DFT results

The (10-10) surface of wurtzite GaN [P63mc] (11.0 Å film) was studied in vdW-DF2 (remark: doubtful: it includes the strain energy of another functional's geometry), where its γ<sub>surf</sub> equals 1.69 J m⁻².
the ordered AlP<sub>0.25</sub>As<sub>0.5</sub>Sb<sub>0.25</sub>(010) surface [Cm, no. 8] (thickness t = 6.1 Å) was studied in optB88-vdW, where its γ<sub>surf</sub> equals 0.88 J m⁻².